With PBE, we obtain for As4Ga4InP (I-4, #82) (remark: doubtful: it includes the strain energy of another functional's geometry) a mixing energy relative to InGa4As5 and InGa4P5 in the I-4 structure of 4.145 meV per atom.